Calculated properties

Within PBEsol, trigonal AlIn2NP2 (#156) is found to have a lowest optical-branch frequency at the BZ center (negative for an imaginary mode) of 46.15 cm-1.
tetragonal cadmium diphosphide (CdP2) (#98) was studied in PET-OMAD-S (machine-learned potential), where its elastic stiffness coefficient c44 equals 41.53 GPa and its VRH Poisson's ratio equals 0.277.
Within r²SCAN, rhombohedral As2BeNa4 (#166) (remark: without LO-TO splitting) is found to have a highest Γ-point phonon frequency of 816 cm-1.
Within rev-vdW-DF2, rhombohedral BaCuGaPd (#160) (biaxially strained by -1.5% in the (0001) plane) is found to have a V/N of 23.2 Å^3/atom.
Within PBEsol, orthorhombic ordered Mg0.5Zn0.5S0.25Te0.75 (#25) is found to have a V/N of 27.8 Å^3/atom.
Within LDA, tetragonal CdF2Se2Sr2 (#115) is found to have a mean electronic dielectric constant ε∞ of 5.131, a direction-averaged n(0) of 2.265, a birefringence n∥ − n⊥ relative to the optic axis of -0.260 and a lowest optical-branch frequency at the BZ center (negative for an imaginary mode) of 61.96 cm-1.
monoclinic ordered Mg0.5Hg0.5SnAsP (#5) was studied in SCAN (remark: doubtful: it includes the strain energy of another functional's geometry), where its ΔEf equals -0.18 eV per atom.
Within RPA@r2SCAN, Cr3Si-type Nb3Pt is found to have a ΔEf of -0.43 eV per atom.
Within PBEsol, Rh4SbAs3Se4 (R3) is found to have a V/N of 17.9 Å^3/atom.
Within r2SCAN+D3(BJ), rhombohedral N2O2Pt (#166) (biaxially strained by +3% in the (0001) plane) (remark: without LO-TO splitting) is found to have a highest Γ-point phonon frequency of 2498 cm-1.
TaRuAu (I4mm) was studied in HISS, where its V/N equals 16.1 Å^3/atom.
SnPo (F-43m) was studied in HSE06, where its ΔEf equals 0.10 eV per atom.